formula  space group  functional  remark  enthalpy of mixing ΔH_mix from the Pmmm end members Pt4AgCu5 and Pt4AgTi5 [meV/atom]
AgCu2Pt4Ti3  Pmmm  PBEsol  doubtful: the cell and its end members may not have kept one structure  -98.28